Calculated properties

Crystal  Space group  System  expt.  Method  Remark  Surface energy [J/m2]
In₄PbBi₃(111) slab  I4/mcm, No. 140  -  -  r²SCAN+rVV10  -  0.51
Cu₃Ta₂O₈(01-1) slab  P-1, No. 2  -  -  r²SCAN+U+rVV10  -  1.08
Sr₇Sn₂₃Sb₂O₃₂(100) slab  P1, No. 1  -  -  r²SCAN  may be polar  0.59
2H-gallium monoarsenide(21-30) slab  -  -  GaAs (zinc-blende, F-43m): surface energy 0.86 J/m² ((110) face)  r²SCAN  -  0.64
Li₄Cu₂SbAsS₈(20-1) slab  Cm, No. 8  -  -  r²SCAN  perhaps lowered by a distortion  0.29
Zn2Ge3O8  Pmn21  (001) surface  -  r²SCAN  may be polar  1.09
Ni₂Pd₄Cu₃In₃(116) slab  I4/mmm, No. 139  nonmagnetic calculation  -  r²SCAN  -  1.32
ZrRuBeSi  F-43m  (110) surface  -  GGA-PBEsol  -  1.62
Zn2Ge2Te5  P-3m1  (0001) surface  -  r²SCAN+rVV10  -  0.16
HfZr₂WC₄(10-14) slab  R-3m, No. 166  -  -  r²SCAN  -  2.45
HfIrAs(110) slab  Pnma, No. 62  -  -  r²SCAN  -  1.43
FeCo₃Sb₄(001) slab  C2/m, No. 12  -  -  r²SCAN  -  0.76